Computed values

compound, space group, case, theory, remark, result, measured
In2AlAs3, C2, "(100) surface, film 6.3 angstroms in thickness", HSE12, -, ionization potential 5.60 eV, -
Mn2CoAl, F-43m, "Al-site Cd, 1 in every 8 substituted", BEEF-vdW, "doubtful: the moment doesn't fit the electron count, so bands are partly filled on this k-mesh", calculated occupied-unoccupied gap 0.000 eV, -
MoRuAl4, Cmmm, -, WC, -, density of electronic states g(E) within roughly 0.2 eV on either side of the Fermi level 0.900 states/eV per atom, -
marcasite-type ruthenium dinitride, -, "Ru-site Li, 1 in every 8 substituted", AM05, doubtful: it includes the strain energy of another functional's geometry, substitutional energy -0.47 eV, -
Sr2PdAg3Sb4, P-4m2, -, HSE06, -, heat of formation -0.57 eV atom⁻¹, -
Pd3NiSb8, R-3, -, SevenNet-0 (machine-learned potential), -, "elastic stiffness coefficient c44 11.10 GPa; ν_H 0.437; speed of sound (longitudinal, polycrystalline) 3.556 km/s; transverse sound velocity v_t of the polycrystalline aggregate 1.191 km/s; Θ_D (elastic) 141.8 K", -
Ir5RhPt2Al8, Fmmm, -, r²SCAN+SOC, doubtful: it includes the strain energy of another functional's geometry, mixing energy relative to Rh3PtAl4 and Ir3PtAl4 in the Pmmm structure 0.789 meV/atom, -
IrAlO4, I41md, "neutral Ir vacancy, 48-atom cell, from the pure elements", PBEsol, -, energy of formation 7.78 eV, -
Zr2Fe3Rh, P63/mmc, "neutral Zr-on-Fe antisite defect, 36 atoms per supercell", r2SCAN, doubtful, density of electronic states g(E) within roughly 0.4 eV on either side of the Fermi level 0.790 states/eV per atom; near-E_F spin polarization 0.84 %; M_tot per cell 1.776 Bohr magnetons; maximum atom-resolved spin moment 2.652 Bohr magnetons, -
Rb2Na2Mg3CdBi4, Fmm2, -, PET-MAD-S 1.6 (machine-learned potential), -, heat of formation -0.52 eV atom⁻¹, -
LiSr3NbO6, R-3c, "Li-site Na, 1 in every 4 substituted", HSE06, -, calculated largest E_g near the Fermi energy 4.900 eV; calculated occupied-unoccupied gap 4.900 eV, -
defect chalcopyrite HgAl2S4, -, "Al-site Cd (site 1 of 2), 1 in every 10 substituted", EV93, -, M_tot per cell 0.995 Bohr magnetons; maximum atom-resolved spin moment 0.087 Bohr magnetons, -
Li2ZnGeS4, Pc, -, vdW-DF3-opt2, -, calculated largest E_g near the Fermi energy 2.580 eV; calculated occupied-unoccupied gap 2.580 eV, "band gap 3.49 eV (β, monoclinic)"
LaOs2Ga2C, P4/mmm, -, PBEsol, -, density of electronic states g(E) within roughly 0.4 eV on either side of the Fermi level 0.478 states/eV per atom, -
BiFeAl2O6, R3, "neutral Al vacancy (site 2 of 2), 40 atoms per supercell", TASK, not the ground state, M_tot per cell 17 Bohr magnetons; maximum atom-resolved spin moment 4.203 Bohr magnetons, -
Cd4Hg2Se3Te3, P3m1, -, LDA, -, calculated occupied-unoccupied gap 0.000 eV, -
wurtzite CdS, P63mc, "Ti substituting for Cd, 5.56% Ti", WC, "doubtful: the moment doesn't fit the electron count, so bands are partly filled on this k-mesh", M_tot per cell 1.75 Bohr magnetons; maximum atom-resolved spin moment 1.449 Bohr magnetons, -
Bi4Ge3O12, I-43d, -, HSE06, -, lattice parameter along the a axis 10.60 Å, a = 10.513 Å (X-ray diffraction)
La2In, Pnma, "(001) surface, 4.9 Å film", PBEsol, -, E_surf 1.01 J/m^2, -
Yb3InC, Pm-3m, "In-site Sn, 1 in every 8 substituted", HSE06, -, substitutional energy -0.85 eV, -
CsO, Cmce, "S substituting for O, 1 in 16", HSE06, -, calculated largest E_g near the Fermi energy 3.059 eV; calculated occupied-unoccupied gap 3.059 eV, -
Mg5VO6, C2/m, "(010) surface, 9.0 Å film", HSE06, -, calculated band gap 0.00 eV, -
W2STe3, Pm, "sheet, 1 layer", r²SCAN+rVV10, doubtful: it includes the strain energy of another functional's geometry, heat of formation -0.22 eV atom⁻¹, -
Sc8C4N, R-3m, -, MACE-MPA-0 (machine-learned potential), -, bulk elastic modulus 109 GPa, -
KRhO2, R-3m, "Pt substituting for Rh, 1 in 7", vdW-DF2, -, M_tot per cell 1 Bohr magnetons; maximum atom-resolved spin moment 0.494 Bohr magnetons, -
HfZr2Ag, P4/mmm, -, PBEsol, -, average volume per atom 20.6 Å³ per atom, -
WSnS4, C2/m, "sheet, 4 layers", r²SCAN+D3(BJ), -, work function 6.03 eV, -
Cr2Co, I4/mmm, "Co-site Al, 1 in every 9 substituted", HISS, -, density of electronic states g(E) within roughly 0.4 eV on either side of the Fermi level 0.399 states/eV per atom, -
Al3PAsSb, P1, "Al-site Ti (site 6 of 6), 1 in every 24 substituted", r2SCAN, -, M_tot per cell 1 Bohr magnetons; maximum atom-resolved spin moment 0.848 Bohr magnetons, -
YPt2Al, P63/mmc, "(10-10) surface, film 7.5 angstroms in thickness", PBEsol, -, work function 3.83 eV, -
Mg2RhAu, Fm-3m, -, r²SCAN+SOC, -, average volume per atom 15.7 Å³ per atom, -
Zr3NbCu2, P4/mmm, "(101) surface, film 9.3 angstroms in thickness", HSE12s, -, calculated band gap 0.00 eV, -